formula & system & method & remark & harmonic wavenumber ν̃ of the highest-frequency guest mode in a rigid glass matrix [cm⁻¹] & 2nd highest harmonic frequency of the guest (host atoms fixed) [cm⁻¹] & harmonic wavenumber ν̃ of the 3rd highest guest mode in a rigid glass matrix [cm⁻¹] \\
\hline
low-density amorphous form of SiO$_2$ & one Kr atom, at one cell's lowest site, centred 3.42 Å from the nearest atom of the undisturbed glass, closest contact Kr to O 3.44 Å, at rest & r2SCAN+rVV10 & the glass is a bond-switching model & 50 & 30 & 20 \\